compound	symmetry	case	functional	remark	result
Sc3InO6	R3	-	PBE	doubtful	reciprocal of the direction-averaged inverse hole effective mass 2.277 m₀
HfZrTi2O8	P2	-	PBEsol	-	lowest zone-centre optic mode frequency (negative when imaginary) 108.3 1/cm; average ε_∞ 5.357; static refractive index n(0) averaged over directions 2.315
HZO	P-4m2	uniaxially strained by +3.6% along [001], zero transverse strain	HSE06@PBE	-	calculated E_g (direct) 6.455 eV
TaNb2AsO10	Pm	-	PBE	doubtful: it relaxed to a cell whose proportions differ from the given one's by over 8%	atomic volume 16.4 Å^3/atom
Ca2ZnAs2	I4/mmm	-	HSE06@PBE	-	calculated band gap 0.81 eV
Li2PbNb2O7	I4/mmm	-	PBE	without LO-TO splitting	highest Γ-point phonon frequency 763 1/cm
SnGeO4	P2_1/c	(001) in-plane biaxial strain of -0.8%	PET-MAD-S 1.6 (machine-learned potential)	without LO-TO splitting	highest Γ-point phonon frequency 755 1/cm
Ti2HfO5	Cm	(001) in-plane biaxial strain of +2.4%	MACE-MPA-0 (machine-learned potential)	-	elastic strain energy 6.305 meV/atom; avg. in-plane stress (+ = tension) 3.022 GPa
CdZn5S4Se2	P3m1	ε_[1-100] = -0.8%, uniaxial	PBE	-	lattice parameter along the a axis 3.948 angstrom; cell parameter along the c axis 19.59 angstrom; density 4.529 g/cc; average nearest-neighbor distance 2.386 angstrom; shortest Se–neighbor distance in the first coordination shell 2.453 angstrom; distance from Se to its farthest first-shell neighbor 2.663 angstrom
Ge3S2Se	I4/mmm	-	PET-OMat-S (machine-learned potential)	-	lowest zone-centre optic mode frequency (negative when imaginary) -128.7 1/cm
SnSi3C2Ge2	Pm	(010) in-plane biaxial strain of -0.8%	PBEsol	-	calculated band gap 0.00 eV
Co8BN	P-42m	-	PET-OMat-S (machine-learned potential)	-	E_f 0.37 eV atom⁻¹